DFT results

Q: What does strained cells' stresses (r²SCAN+rVV10) give for AlSiCN (P3m1)?
A: The longitudinal modulus CL as entered in AMSET is 428 GPa.